First-principles data

| Crystal | Case | Functional | Remark | Thermodynamic charge transition level ε(0/-1) referenced to the GaN valence band maximum [eV] |
|---|---|---|---|---|
| substitutional As at the Si dangling-bond site (three N neighbours) near the interface between Si3N4 and the polar faces of GaN | N-face (000-1) GaN/a-Si3N4 interface 2, 1.0 Å into the Si3N4 | HSE06 | one site in one model; one charge is only metastable; this method missed its lab check | 3.36 |